DFT results

reaction Ta(N(CH3)2)3N* → Ta(N(CH3)2)2N* + N(CH3)2* on N-terminated ε-TaN(10-11); rev-vdW-DF2 (remark: this method puts whole depositions too far uphill); reaction energy relative to isolated adsorbed species, without coadsorbate interactions -1.04 eV
surface decomposition of Al(C₂H₅)Cl₂* to Al(C₂H₅)Cl* + Cl* on the Al termination of θ-CuAl₂(001); RPBE//rev-vdW-DF2 (remark: this method puts whole depositions too far uphill); reaction energy relative to isolated adsorbed species, without coadsorbate interactions -0.04 eV
α-cristobalite SiO2(101) with 4.9 single silanols per nm², reaction O-SiH2I* + H → O-SiHI* + H2 (hydrogen abstraction by a radical; following O-H* + SiH2I2 → O-SiH2I* + HI; the grafted Si is bonded to one O of the surface), 1.63 nm² cell; r2SCAN+rVV10 (remark: not checked against measurements); ΔE_rxn (separated reactants → separated products) -0.75 eV; energy of the adsorbed products relative to the separated reactants, prior to desorption -0.84 eV; desorption energy of the gaseous byproduct 0.09 eV
reaction of adsorbed SiH₄ with adsorbed Br to form adsorbed SiH₃ and HBr on the Si-terminated (210) surface of TiSi (lattice constants b < c < a); optB88-vdW//rev-vdW-DF2 (remark: not checked against measurements); reaction energy relative to isolated adsorbed species, without coadsorbate interactions 1.29 eV
cyclo[C(CH₂CH₃)(O)CHCHCHCH]* → EtCp* + O* on Ni(111); r2SCAN+rVV10//rev-vdW-DF2 (remark: not checked against measurements); reaction energy relative to isolated adsorbed species, without coadsorbate interactions -0.94 eV
AlH₂Cl(a) → AlH₂(a) + Cl(a) on NiAl(110)-Al/Ni; RPBE//rev-vdW-DF2 (remark: this method puts whole depositions too far uphill); reaction energy relative to isolated adsorbed species, without coadsorbate interactions 0.68 eV
decomposition of adsorbed Al(CH₃)I to adsorbed AlI and adsorbed CH₃ on the Cu(111) surface; r2SCAN+rVV10//rev-vdW-DF2 (remark: this method puts whole depositions too far uphill; a bond is so stretched that an adsorbate may be little more than its pieces); reaction energy relative to isolated adsorbed species, without coadsorbate interactions 0.90 eV
reaction Mo(PhEt)* → Mo* + PhEt* on Mo(321), PhEt: ethylbenzene; RPBE//rev-vdW-DF2 (remark: this method puts whole depositions too far uphill); reaction energy relative to isolated adsorbed species, without coadsorbate interactions -0.03 eV
bare tungsten(110), reaction MoCp2H2 → MoH(C5H5)2* + H* (MoCp2H2 = bis(cyclopentadienyl)dihydridomolybdenum) at a full inhibitor layer of aniline (bound by aniline → C6H6N* + ½ H2; 2.0 per nm²), supercell area of 1.48 nm²; rev-vdW-DF2//r2SCAN+rVV10 (remark: not checked against measurements; a spectator ligand has slipped on or left its metal); ΔE_rxn (separated reactants → adsorbed products) -1.25 eV
bare ruthenium(0001), reaction SiMe3(NEt2) → SiMe3* + NEt2* (SiMe3(NEt2) = (diethylamino)trimethylsilane), supercell area of 1.01 nm²; r2SCAN+rVV10 (remark: not checked against measurements); ΔE_rxn (separated reactants → adsorbed products) -2.29 eV
reaction of adsorbed Al(CH₃)₃Cl with adsorbed Ti(CH₃)Cl₂ to give adsorbed Ti(CH₃)₂Cl₂ and adsorbed Al(CH₃)₂Cl on Al-terminated γ-TiAl(110); rev-vdW-DF2 (remark: this method puts whole depositions too far uphill); reaction energy relative to isolated adsorbed species, without coadsorbate interactions -0.87 eV
AlClI(a) → AlCl(a) + I(a) on IrAl(110)-Al/Ir; optB88-vdW//rev-vdW-DF2 (remark: this method puts whole depositions too far uphill); reaction energy relative to isolated adsorbed species, without coadsorbate interactions -0.43 eV